Simulation summary

When the reaction [C2H5S]* + Mo(CO)6 → [C2H5S]Mo(CO)5* + CO at a full inhibitor layer of ethanethiol (bound by EtSH → C2H5S* + ½ H2; 5.9 per nm²), less one molecule per cell, on Mo (110), bare (1.54 nm² cell, gas at 10 Pa) is calculated with transition-state theory on optB88-vdW//r2SCAN+rVV10 (remark: not checked against measurements; from a constrained structure, not a true saddle; the separated products may be too high; with estimated vibrations), the base-10 logarithm of the per-site net rate in s⁻¹ at 150 °C, assuming no competing reactions is -12.1, the base-10 logarithm of the per-site net rate in s⁻¹ at 250 °C, assuming no competing reactions is -10.3 and the base-10 logarithm of the per-site net rate in s⁻¹ at 350 °C, assuming no competing reactions is -8.9. We ran transition-state theory on HSE06-D3(BJ)//r2SCAN+rVV10 on the reaction O-H* + HfCpCl3 → O-Hf(C5H5)Cl2* + HCl (HfCpCl3 = trichloro(cyclopentadienyl)hafnium) at a full inhibitor layer of (dimethylamino)trimethylsilane (bound by SiMe3(NMe2) + H* → SiC3H9* + C2H7N; 2.8 per nm²) on amorphous SiO2 with 4.1 OH per nm² (1.45 nm² cell, gas at 10 Pa) (remark: not checked against measurements; one patch of a glass that a learned potential made; the slab has a lower form; with estimated vibrations) and found that its base-10 logarithm of the per-site net rate in s⁻¹ at 150 °C, assuming no competing reactions is -21.0, its base-10 logarithm of the per-site net rate in s⁻¹ at 250 °C, assuming no competing reactions is -17.5 and its base-10 logarithm of the per-site net rate in s⁻¹ at 350 °C, assuming no competing reactions is -15.1.